Relaxed structures from a DFT study of Li on In's site in InAl7N8 (Cm)

They can include metastable forms and reference structures, such as a clean host or a free molecule. Learned potentials proposed many of the starting structures, and made any amorphous part.

A periodic cell (Al28In3LiN32, net moment 2 μB), relaxed in DD-RSH-CAM with forces of up to 0.17 eV/Å left:
64
Lattice="-5.0701 6.3149 5.4776 5.0701 6.3149 -5.4776 -5.1002 6.3149 -5.4806" pbc="T T T"
Li -0.169 12.634 -10.805
Al -0.044 11.061 -8.251
N -0.725 9.488 -7.438
Al -2.61 9.495 -7.308
Al -2.518 12.631 -7.307
N -0.602 12.63 -7.28
Al -2.61 15.764 -7.308
N -2.942 6.315 -5.469
N -3.161 9.494 -5.455
In -0.01 9.473 -5.48
N 2.101 9.463 -5.46
In -5.094 12.63 -5.485
N -2.983 12.63 -5.469
N -3.16 15.767 -5.455
Al -0.039 6.316 -5.436
N 1.903 6.315 -5.45
Al -5.124 9.428 -5.434
Al -0.034 12.63 -5.431
Al -5.124 15.832 -5.434
N -0.714 7.779 -4.479
N -5.695 7.938 -4.523
Al -2.604 7.937 -4.499
Al 2.612 7.874 -4.542
N -5.746 10.933 -4.472
Al -2.544 11.061 -4.519
Al -2.544 14.199 -4.52
N -5.745 14.326 -4.472
N -5.695 17.322 -4.524
N -0.66 11.165 -4.433
Al -5.114 7.884 -2.773
N -3.19 4.71 -2.696
Al -0.023 4.766 -2.735
N 1.903 4.759 -2.733
N -3.19 7.919 -2.696
Al -0.024 7.865 -2.735
N 1.902 7.871 -2.735
Al -5.111 11.02 -2.728
N -3.189 11.038 -2.71
Al 0.013 11.01 -2.701
Al -5.112 14.239 -2.727
N -3.189 14.222 -2.711
N -0.721 6.315 -1.958
N -5.795 9.457 -1.961
N -0.734 12.63 -1.998
Al -7.603 12.631 -1.868
Al -2.507 3.157 -1.811
N -0.584 3.176 -1.817
Al -2.614 6.315 -1.826
Al -2.507 9.473 -1.811
N -0.584 9.455 -1.817
N -5.69 12.629 -1.812
Al -2.669 12.629 -1.801
N -3.149 6.316 0.037
In -5.08 9.472 -0.003
N -2.968 9.482 0.018
Al -2.521 4.726 0.95
Al -2.52 7.906 0.95
Al -2.457 11.071 0.937
N -5.73 7.78 1.045
Al -7.673 11.009 0.979
N -5.783 11.166 0.999
N -3.163 4.744 2.77
Al -5.057 7.936 2.776
N -3.163 7.887 2.769

A periodic cell (Al28In3LiN32, charge +1, net moment 3 μB), relaxed in DD-RSH-CAM with forces of up to 0.18 eV/Å left:
64
Lattice="-5.0701 6.3149 5.4776 5.0701 6.3149 -5.4776 -5.1002 6.3149 -5.4806" pbc="T T T"
Al -0.034 11.061 -8.25
N -0.722 9.494 -7.447
Al -2.6 9.493 -7.324
Al -2.52 12.622 -7.299
N -0.596 12.622 -7.268
Al -2.622 15.763 -7.302
N -2.959 6.319 -5.466
N 1.903 6.315 -5.456
Al -5.073 9.492 -5.5
N -3.153 9.484 -5.459
In -0.022 9.484 -5.492
N 2.095 9.456 -5.461
In -5.095 12.637 -5.476
N -2.985 12.626 -5.466
N -3.16 15.768 -5.453
Al -0.052 6.31 -5.445
Li 4.972 6.308 -5.434
Al -0.027 12.622 -5.416
Al -5.118 15.84 -5.435
N -0.697 7.78 -4.479
Al -2.573 7.937 -4.495
Al 2.484 7.87 -4.53
N -5.757 8.022 -4.455
N -5.75 10.904 -4.477
Al -2.546 11.066 -4.512
Al -2.554 14.197 -4.515
N -5.749 14.335 -4.472
N -5.686 17.367 -4.532
N -0.665 11.164 -4.424
N -3.186 4.709 -2.697
Al -0.018 4.771 -2.745
N 1.906 4.76 -2.737
Al -5.078 7.867 -2.675
N -3.185 7.908 -2.699
Al -0.033 7.864 -2.721
N 1.89 7.865 -2.723
Al -5.114 11.01 -2.727
N -3.199 11.032 -2.707
Al 0.01 11.011 -2.697
Al -5.115 14.242 -2.729
N -3.195 14.219 -2.705
N -0.715 6.308 -1.951
N -5.801 9.44 -1.967
N -0.735 12.631 -1.991
Al -7.605 12.628 -1.874
Al -2.511 3.153 -1.817
N -0.579 3.171 -1.822
Al -2.6 6.301 -1.818
Al -2.502 9.476 -1.81
N -0.585 9.457 -1.812
N -5.689 12.623 -1.819
Al -2.669 12.627 -1.811
N -3.142 6.311 0.04
In -5.078 9.474 0.004
N -2.966 9.487 0.016
Al -2.522 7.908 0.948
Al -2.461 11.074 0.936
Al -2.533 4.718 0.951
N -5.736 7.774 1.049
Al -7.671 11.008 0.978
N -5.782 11.164 0.993
N -3.164 4.738 2.77
Al -5.051 7.929 2.77
N -3.163 7.887 2.766
